{"compound": "Ta3NbO10", "space_group": "Pm", "method": "r²SCAN", "mean nearest-neighbour (NN) distance of niobium for a coordination number of 5 [Å]": 1.926}
{"compound": "TaNb5O15", "space_group": "P1", "method": "r²SCAN", "mean nearest-neighbour (NN) distance of niobium for a coordination number of 5 [Å]": 1.973}